DFT results

r2SCAN+rVV10 shifted to the HSE06 gap predicts that TlSbBr4 (C2/c) has a direct-transition absorption onset at α = 1 × 10⁴ cm⁻¹ of 3.37 eV, a calculated onset–gap separation (E_onset − E_gap) of 0.44 eV, a direct-transition absorption onset at α = 10 × 10⁴ cm⁻¹ of 3.60 eV, an α_direct at λ = 589 nm of 0.00 per μm and an ideal solar cell efficiency η (thickness L = 0.5 μm, direct absorption) of 1.9 %.

r2SCAN+rVV10 predicts that BiGaI6In2 (No. 146) has a Bi–I nearest-neighbor distance of 3.08 Å, a Ga–I nearest-neighbor distance of 3.10 Å and an In–I nearest-neighbor distance of 3.48 Å.

DFT (r2SCAN) predicts that Ce3Pb3Sn4 (No. 65) has a mean net atomic charge of Ce from Bader analysis of 1.33 e, a mean net atomic charge of Pb from Bader analysis of -0.40 e and a mean net atomic charge of Sn from Bader analysis of -0.70 e.

hybrid DFT (HSE06) predicts that Br6ClCs2U (No. 148) has a calculated energy band gap of 1.78 eV.

r2SCAN+U predicts that F6Tl3W (No. 12) has an electron density-of-states effective mass of 0.96 m₀, an effective conduction band density of states (300 K) of 2.4e+19 cm^-3, a ΔE to next CB (same spin) of 1.00 eV, an exchange splitting between the conduction band minima of the two spin channels of 0.08 eV, a mh* of 5.2 m₀ and a mh* (DOS) of 3.4 m₀.

DFT (r2SCAN) predicts that Mg3PdPt2 (No. 123) has a palladium 4d occupation number per atom of 9.6, a barycentre of the filled part of the Pd 4d band referenced to the Fermi energy of -3.14 eV, a platinum 5d occupation number per atom of 9.4 and a barycentre of the filled part of the Pt 5d band referenced to the Fermi energy of -3.38 eV.

DFT (r2SCAN) predicts that NPdTiV2 (No. 123) has a mean net atomic charge of Ti from Bader analysis of 1.51 e, a mean net atomic charge of V from Bader analysis of 1.08 e, a mean net atomic charge of Pd from Bader analysis of -1.73 e and a mean net atomic charge of N from Bader analysis of -1.93 e.

r2SCAN+rVV10 predicts that Ce3HfK3S8 (No. 166) has an atomic volume of 28.5 Å3/atom.

DFT (r2SCAN) predicts that CuNi (No. 62) has a Ni–Cu nearest-neighbor distance of 2.46 Å.

r2SCAN+rVV10 predicts that PtH2Br4 (P-1) has an effective mass mn* for electrons 11° away from [10−1] of 0.39 m₀, an effective mass mn* for electrons 23° away from [1−11] of 0.80 m₀ and an effective mass mn* for electrons 17° away from [110] of 18 m₀.

GW (G0W0@r2SCAN) gives WO3 (tungstia) (No. 221) a calculated lowest direct bandgap of 2.66 eV, a spectral weight of the quasiparticle peak at the VBM of 0.70, a CBM quasiparticle weight Z of 0.78, a calculated band gap with SOC of 1.33 eV and a calculated smallest direct gap including spin–orbit coupling (SOC) of 2.40 eV. When WO3 (P21/c) is measured, the smallest direct gap is 3.5 eV (direct optical gap, photoelectrochemical). When WO3 (phase not stated) is measured, the band gap is 2.8 eV (orthorhombic).

DFT (r2SCAN) gives IrRu5W2 (No. 38) an intraband plasma frequency of 4.94 eV, an RMS Fermi velocity of 4.31 ×10⁵ m/s, an interconnect figure of merit ρλ of 9.64 ×10⁻¹⁶ Ω m², a ħω_p,min of 4.43 eV, a largest principal value of ωp of 5.69 eV and a ρ0λ along the best axis of 6.89 ×10⁻¹⁶ Ω m².

r2SCAN shifted to the HSE06 gap predicts that AlNOZn (No. 29) has a n∞ of 1.99, an electronic contribution to the dielectric constant of 3.96, a refractive index at 589 nm of 2.07, a birefringence Δn at long wavelengths of 0.110, a birefringence at 589 nm of 0.152 and a direct-transition absorption onset at α = 1 × 10⁴ cm⁻¹ of 2.76 eV.

DFT (r2SCAN) gives AgGeRhSr (No. 129) an intraband plasma frequency of 4.11 eV, an RMS Fermi velocity of 5.70 ×10⁵ m/s, an interconnect figure of merit ρλ of 18.7 ×10⁻¹⁶ Ω m², a ħω_p,min of 3.09 eV, a largest principal value of ωp of 4.53 eV and a ρ0λ along the best axis of 16.4 ×10⁻¹⁶ Ω m².

DFT (r2SCAN) gives CaGeNiSi2 (No. 107) an interband contribution to ε2 at 0.5 eV of 77, an interband contribution to ε2 at 0.75 eV of 46, an interband contribution to ε2 at 1 eV of 37, an interband contribution to ε2 at 1.25 eV of 25, an interband contribution to ε2 at 1.5 eV of 17 and an interband contribution to ε2 at 2 eV of 19.

r2SCAN+rVV10 predicts that IrNb9S20 (No. 2) has an average Bader volume of Ir of 15.3 Å³, an average Bader volume of Nb of 12.2 Å³ and an average Bader volume of S of 23.2 Å³.